Calculated properties

## LaRh2Ga2 [P4/nmm], (100) slab, outermost layer LaRh2Ga2, subsurface LaRh2Ga2
DFT (r2SCAN) results
specific surface energy: 1.38 J m⁻²

## 3C-carborundum [F-43m], H(C), growth conditions most conducive to defect formation
r2SCAN with HSE06 band edges results
remark: further charges may be stable
E_form (EF at midgap): 4.07 eV

## Cu2Cd0.25Mn0.75GeS4 [Pmn2_1], randomly substituted solid solution
DFT (r2SCAN) results
average volume per atom: 19.2 Å³/atom

## EuPt2Si2 [P4/nmm], V(Pt)^{0}, lattice site 2a (0.75 0.25 0), μ_Pt at the Pt-rich limit
DFT (r2SCAN) results
formation energy before relaxation: 2.07 eV
change in net magnetisation: 0.0 μB

## ordered TiGe1.5Si0.5 [Pmma], dilute solid solution of tantalum
DFT (r2SCAN) results
remark: it replaces Ti
solution enthalpy at the solid solubility limit: 0.61 eV
relaxation volume ΔV_rel: 1.4 Å³ per solute atom

## B20 iron monogermanide, (110) slab, outermost layer Ge, subsurface Ge and Fe
DFT (r2SCAN) results
specific surface energy: 1.12 J m⁻²

## Cd2GeBr6 [P-31m]
r2SCAN+rVV10 results
geometric thickness of one layer (without vdW radii): 3.17 angstrom
single-layer strain on separation from the parent crystal: 0.0 %
bulk layer spacing d: 6.30 angstrom
shortest interlayer contact: 3.86 angstrom

## α'-distrontium silicate [Pnma], (100) slab, outermost layer Sr, subsurface O, 2 O, Si and Sr2O2, from the bulk band edges
hybrid DFT (HSE06) results
IP: 6.33 eV

## SrIn2P2 [P6_3/mmc], S(P), growth conditions most conducive to defect formation
r2SCAN+rVV10 with HSE06 band edges results
remark: further charges may be stable
formation energy E_f of the defect with charge +1 for a Fermi level at the top of the valence band: 0.87 eV
formation energy E_f of the defect with charge -1 for a Fermi level at the top of the valence band: 3.03 eV

## ordered Mg0.25Cd0.5Zn0.25Te [I-4], V(Te)
r2SCAN+rVV10 with HSE06 band edges results
ZPL energy for hole capture by the +1 charge state: 1.26 eV
structural relaxation energy after a defect of charge +1 captures a hole: 1.18 eV
average phonon energy ⟨ħω⟩ for hole trapping at a defect of charge +1: 11 meV
lower bound on the HR factor for hole capture at charge +1: 106.2
classical hole capture barrier (q = +1): 0.00 eV

## zinc blende gallium monoarsenide, N(As)–In(Ga) pair
hybrid DFT (HSE06) results
remark: shallow levels aren't counted
only stable defect charge: 0 e

## Gd3ONSe2 [C2/m], (100) slab, outermost layer Se, subsurface Gd
DFT (r2SCAN) results
specific surface energy: 0.87 J m⁻²

## Ba4Ga4SnSe12 [P-42_1c], (100) slab, outermost layer Se, subsurface Ga and BaSe
r2SCAN+rVV10 results
specific surface energy: 0.60 J m⁻²

## Sr7GeN6 [Pbcn], Sr(i)
hybrid DFT (HSE06) results
remark: further charges may be stable
ε(+2/+1) − Ev: 2.10 eV
Ec − ε(+2/+1): 0.05 eV
ε(+1/0) − Ev: 2.14 eV
Ec − ε(+1/0): 0.01 eV

## Ca3Ga2N4 [C2/c], V(N)^{0}, 8f site at (0.16, 0.08, 0.57), N-rich conditions
DFT (r2SCAN) results
defect formation enthalpy ΔHf: 3.27 eV

## (InxSc1−x)2O3 (x = 0.25) [Ia-3], randomly substituted solid solution
hybrid DFT (HSE06) results
calculated bandgap energy: 5.09 eV